Calculated properties

According to HSE06, TiVC2 in P4/mmm (remark: doubtful: it includes the strain energy of another functional's geometry) has a mixing energy relative to TiC and VC in the Fm-3m structure of 19.50 meV/atom.